Computed values

dissociation of gaseous SiH(OSiH3) into SiH and SiH3O by ωB97M-V//ωB97X-D3(BJ) (remark: not checked against measurements) -> bond dissociation energy at 0 K 5.31 eV
dissociation of gaseous ScCl3(OH2) into ScCl3 and H2O by r2SCAN-D4//ωB97X-D3(BJ) (remark: not checked against measurements) -> bond dissociation energy at 0 K 1.23 eV
dissociation of ClCO into CO and Cl in the gas phase by PBE0-D3(BJ)//ωB97X-D3(BJ) (remark: not checked against measurements) -> bond dissociation energy at 0 K 0.68 eV
the gas-phase dissociation C2H3Cl → C2H3 + Cl, parent molecule: chloroethylene by ωB97M-V//ωB97X-D3(BJ) (remark: not checked against measurements) -> bond dissociation energy at 0 K 4.07 eV
dissociation of ZnF2 into ZnF and F in the gas phase by CCSD(T)//ωB97X-D3(BJ) (remark: not checked against measurements) -> bond dissociation energy at 0 K 5.25 eV
gas-phase dissociation SiMe2(OSiMe3) → SiMe(OSiMe3) + CH3 by B2GP-PLYP-D3(BJ)//ωB97X-D3(BJ) (remark: not checked against measurements) -> bond dissociation energy at 0 K 2.30 eV
dissociation of gaseous CoH(CO) into CoH and CO by CCSD(T)//ωB97X-D3(BJ) (remark: not checked against measurements; spin-contaminated) -> bond dissociation energy at 0 K 1.58 eV
dissociation of SiH2Br into SiHBr and H in the gas phase by r2SCAN-D4//ωB97X-D3(BJ) (remark: not checked against measurements) -> bond dissociation energy at 0 K 2.73 eV
gas-phase dissociation HfCpBr → HfBr + Cp by B2GP-PLYP-D3(BJ)//ωB97X-D3(BJ) (remark: not checked against measurements; a ground state's spin is unsure; spin-contaminated) -> bond dissociation energy at 0 K 4.80 eV
gas-phase dissociation GeHEt3 → GeEt3 + H by ωB97M-V//ωB97X-D3(BJ) (remark: not checked against measurements) -> bond dissociation energy at 0 K 3.60 eV
gas-phase dissociation MoOCl(OMe) → MoOCl + OCH3 by PBE0-D3(BJ)//ωB97X-D3(BJ) (remark: not checked against measurements) -> bond dissociation energy at 0 K 3.95 eV
gas-phase dissociation TiCpBr3 → TiCpBr2 + Br by B2GP-PLYP-D3(BJ)//ωB97X-D3(BJ) (remark: not checked against measurements) -> bond dissociation energy at 0 K 3.31 eV
gas-phase dissociation AlHEt → AlEt + H by r2SCAN-D4//ωB97X-D3(BJ) (remark: not checked against measurements) -> bond dissociation energy at 0 K 2.25 eV
gas-phase dissociation AsH(iPr) → As(iPr) + H by PBE0-D3(BJ)//ωB97X-D3(BJ) (remark: not checked against measurements) -> bond dissociation energy at 0 K 2.85 eV
the gas-phase dissociation SiOBr → SiO + Br by r2SCAN-D4//ωB97X-D3(BJ) (remark: not checked against measurements) -> bond dissociation energy at 0 K 1.62 eV
the gas-phase dissociation ZrCl4(AsH3) → ZrCl3(AsH3) + Cl by r2SCAN-D4//ωB97X-D3(BJ) (remark: not checked against measurements) -> bond dissociation energy at 0 K 4.77 eV
the gas-phase dissociation MoCl6 → MoCl5 + Cl by B2GP-PLYP-D3(BJ)//ωB97X-D3(BJ) (remark: not checked against measurements) -> bond dissociation energy at 0 K 1.61 eV
the gas-phase dissociation Ru(acac)2(CO)2 → Ru(acac)2(CO) + CO, acac: acetylacetonato by PBE0-D3(BJ)//ωB97X-D3(BJ) (remark: not checked against measurements) -> bond dissociation energy at 0 K 1.77 eV
gas-phase dissociation Zn(tBu)2 → Zn(tBu) + tBu by PBE0-D3(BJ)//ωB97X-D3(BJ) (remark: not checked against measurements) -> bond dissociation energy at 0 K 2.18 eV
gas-phase dissociation iPrOH → (CH3)2COH + H, parent molecule: isopropanol by CCSD(T)//ωB97X-D3(BJ) (remark: not checked against measurements) -> bond dissociation energy at 0 K 3.99 eV
gas-phase dissociation HfCpMe2 → HfCpMe + CH3 by CCSD(T)//ωB97X-D3(BJ) (remark: not checked against measurements) -> bond dissociation energy at 0 K 3.08 eV
the gas-phase dissociation GeHEt2 → GeEt2 + H by B2GP-PLYP-D3(BJ)//ωB97X-D3(BJ) (remark: not checked against measurements) -> bond dissociation energy at 0 K 2.28 eV
the gas-phase dissociation GaMe2(OMe) → GaMe(OMe) + CH3 by CCSD(T)//ωB97X-D3(BJ) (remark: not checked against measurements) -> bond dissociation energy at 0 K 3.23 eV
dissociation of HfOI2 into HfOI and I in the gas phase by CCSD(T)//ωB97X-D3(BJ) (remark: not checked against measurements) -> bond dissociation energy at 0 K 3.57 eV
gas-phase dissociation nBuSH → CH3CH2CH2CH2S + H, parent molecule: 1-butanethiol by PBE0-D3(BJ)//ωB97X-D3(BJ) (remark: not checked against measurements) -> bond dissociation energy at 0 K 3.54 eV
dissociation of CH3CHFCH3 into CH3CFCH3 and H in the gas phase, parent molecule: 2-fluoropropane by CCSD(T)//ωB97X-D3(BJ) (remark: not checked against measurements) -> bond dissociation energy at 0 K 4.16 eV
gas-phase dissociation Hf(MeCp)2(OMe) → Hf(MeCp)2 + OCH3 by B2GP-PLYP-D3(BJ)//ωB97X-D3(BJ) (remark: not checked against measurements; a ground state's spin is unsure) -> bond dissociation energy at 0 K 5.20 eV
dissociation of BFCl into BCl and F in the gas phase by CCSD(T)//ωB97X-D3(BJ) (remark: not checked against measurements) -> bond dissociation energy at 0 K 5.25 eV
the gas-phase dissociation W(CF3)F5 → WF5 + CF3 by B2GP-PLYP-D3(BJ)//ωB97X-D3(BJ) (remark: not checked against measurements) -> bond dissociation energy at 0 K 1.74 eV
the gas-phase dissociation OsOCl → OsCl + O by ωB97M-V//ωB97X-D3(BJ) (remark: not checked against measurements) -> bond dissociation energy at 0 K 5.84 eV
gas-phase dissociation Hf(NMe2)4 → Hf(NMe2)3 + NMe2 by B2GP-PLYP-D3(BJ)//ωB97X-D3(BJ) (remark: not checked against measurements) -> bond dissociation energy at 0 K 4.19 eV
dissociation of NHCl into NCl and H in the gas phase by CCSD(T)//ωB97X-D3(BJ) (remark: not checked against measurements) -> bond dissociation energy at 0 K 3.29 eV